Calculated properties

crystal & space group & case & theory & adsorbate height h_F measured from the film's topmost atom [Å] & minimum distance between adsorbed F and its nearest W neighbor [Å] & minimum distance between adsorbed F and its nearest C neighbor [Å] \\
\hline
tungsten monocarbide & P-6m2 & freestanding 0.71 nm thick membrane with (0001) surface orientation, made, ordered array of 6.8 fluorine adatoms per nm² on the upper face of 5 atomic layers ending in tungsten on both sides & r2SCAN & 1.41 & 2.22 & 2.74 \\